First-principles data

Pb$_2$RuBiO$_6$, (001)-oriented film, ~8 Å thick, indexed on the ordered crystal's axes, outermost Pb replaced by Sn by DFT-LDA => vacuum work function 4.97 eV
Sc3PdO [I4/mcm], (100) surface, 6.0 Å film by hybrid DFT (HSE06) => vacuum work function 2.85 eV
1T-CrTe$_2$, atomically thin sheet, thickness 1 layer by hybrid DFT (HSE06) (remark: doubtful: this k-mesh is coarse for a metal) => vacuum work function 5.83 eV
GeC [P-6m2], (11-20) slab, thickness t = 8.0 Å by r2SCAN+D3(BJ) => vacuum work function 4.94 eV
Sc2Ni2Zn, (010) film, about 8 Å thick (on the ordered crystal's own axes), with Ir for the outermost Ni by DFT (r2SCAN) => vacuum work function 3.93 eV
Pd$_8$SbTe$_2$ [C2/m], (1 0 0) slab, thickness t = 7.1 Å by optPBE-vdW => vacuum work function 4.68 eV
KNaSmTaO5 [P4/nmm], (100) surface, 11.3 Å film by DFT (PBEsol) (remark: doubtful: the cells may differ in a second way, such as a distortion that only some of them made, so their differences needn't come from the stated change) => vacuum work function 2.82 eV
Pd$_2$AgSb [Fm-3m], (1 1 0) slab, thickness t = 4.6 Å by AM05 => vacuum work function 4.28 eV